At the HSE06 + one-dimensional multiphonon theory level, a complex of a missing N atom and a missing Si atom in β-silicon nitride in P6_3/m, #176 (N site, CN = 3 (Si), d_avg = 1.73 Å, M = 1 μB (q = 0), 0 μB (q = -1), metastable at q = -1) (remark: from an extrapolated curve; other routes probably dominate; such values missed their lab check badly, and real capture can be far faster) shows a hole capture cross section by direct multiphonon emission at 300 K for the defect in charge state -1 of 4.6e-18 cm², a hole capture cross section by direct multiphonon emission at 150 K for the defect in charge state -1 of 7.3e-18 cm², a hole capture cross section by direct multiphonon emission at 450 K for the defect in charge state -1 of 4.5e-18 cm², a hole capture coefficient C_p at 300 K by direct multiphonon capture, initial charge state -1 of 5.3e-11 cm³/s and an activation energy of the hole capture cross section near 300 K for charge state -1 of -0.01 eV. According to HSE06 + one-dimensional multiphonon theory, a complex of Nb substituting for Hf and a missing O atom in monoclinic hafnium oxide (O site, CN = 4 (Hf), d_avg = 2.20 Å, M = 0 μB (q = +1), 1 μB (q = 0)) (remark: other routes probably dominate; such values missed their lab check badly, and real capture can be far faster) has a direct non-radiative multiphonon capture cross-section for electrons at 300 K, defect initially in charge state +1 of 2.3e-16 cm², a direct non-radiative multiphonon capture cross-section for electrons at 150 K, defect initially in charge state +1 of 1.6e-16 cm², a direct non-radiative multiphonon capture cross-section for electrons at 450 K, defect initially in charge state +1 of 4.7e-16 cm², a direct multiphonon rate coefficient for electron capture at T = 300 K into the defect with initial charge q = +1 of 2.1e-09 cm³/s and an E_a of the electron capture cross section around 300 K, defect initially in charge state +1 of 0.04 eV. At the r2SCAN + one-dimensional multiphonon theory with HSE06 coupling level, a Ga-on-N antisite in wurtzite gallium nitride in P6_3mc, #186 (total magnetic moment 3 μB for q = +1 and 2 μB for q = 0) (remark: from an extrapolated curve; other routes probably dominate; such values missed their lab check badly, and real capture can be far faster) shows a direct non-radiative multiphonon capture cross-section for electrons at 300 K, defect initially in charge state +1 of 1.1e-16 cm². At the HISS + one-dimensional multiphonon theory with HSE06 coupling level, an Ag interstitial in 4H-silicon carbide (total magnetic moment 0 μB for q = +1 and 1 μB for q = 0) (remark: one charge is never the lowest (negative U); one vibration describes it poorly; from an extrapolated curve; other routes probably dominate; such values missed their lab check badly, and real capture can be far faster) shows a direct non-radiative multiphonon capture cross-section for electrons at 300 K, defect initially in charge state +1 of 8.4e-17 cm². At the HISS + one-dimensional multiphonon theory with HSE06 coupling level, a missing Zn atom in monoclinic InGaZnO4 (IGZO) in P2/m, #10 (ordered cations, spin moment of 0 μB in the 0 charge state and 1 μB in the -1 charge state, with the 0 state in a metastable geometry) (remark: one charge is never the lowest (negative U); may be a broken-symmetry spin state; the carrier changes its orbital on the way; from an extrapolated curve; near or past the s-wave limit, so it only shows fast capture; such values missed their lab check badly, and real capture can be far faster) shows a hole capture cross section by direct multiphonon emission at 300 K for the defect in charge state -1 of 1.2e-12 cm². At the HSE06 + one-dimensional multiphonon theory level, Be on In's site in bixbyite In2O3 in Ia-3 (on the In site with 6 O neighbours at a mean 2.19 Å, net spin 1 μB at charge 0 and 0 μB at charge -1) (remark: the same atoms are lower as another defect; the carrier changes its orbital on the way; the host also self-traps holes; from an extrapolated curve; near or past the s-wave limit, so it only shows fast capture; such values missed their lab check badly, and real capture can be far faster) shows a hole capture cross section by direct multiphonon emission at 300 K for the defect in charge state -1 of 1.3e-13 cm², a hole capture cross section by direct multiphonon emission at 150 K for the defect in charge state -1 of 2.7e-13 cm², a hole capture cross section by direct multiphonon emission at 450 K for the defect in charge state -1 of 8.4e-14 cm², a hole capture coefficient C_p at 300 K by direct multiphonon capture, initial charge state -1 of 7e-07 cm³/s and an activation energy of the hole capture cross section near 300 K for charge state -1 of -0.03 eV. At the HISS + one-dimensional multiphonon theory with HSE06 coupling level, a W interstitial in diamond cubic silicon (total magnetic moment 1 μB for q = +1 and 0 μB for q = 0) (remark: from an extrapolated curve; other routes probably dominate; such values missed their lab check badly, and real capture can be far faster) shows a hole capture cross section by direct multiphonon emission at 300 K for the defect in charge state 0 of 6.2e-21 cm². At the HSE06 + one-dimensional multiphonon theory level, P substituting for O in α-quartz silica in P3_221, #154 (total magnetic moment 1 μB for q = 0 and 0 μB for q = -1) (remark: depends on where the coupling is taken; such values missed their lab check badly, and real capture can be far faster) shows a direct non-radiative multiphonon capture cross-section for electrons at 300 K, defect initially in charge state 0 of 9.6e-22 cm², a direct non-radiative multiphonon capture cross-section for electrons at 150 K, defect initially in charge state 0 of 4.3e-22 cm², a direct non-radiative multiphonon capture cross-section for electrons at 450 K, defect initially in charge state 0 of 3.4e-21 cm², a direct multiphonon rate coefficient for electron capture at T = 300 K into the defect with initial charge q = 0 of 1.6e-14 cm³/s and an E_a of the electron capture cross section around 300 K, defect initially in charge state 0 of 0.06 eV.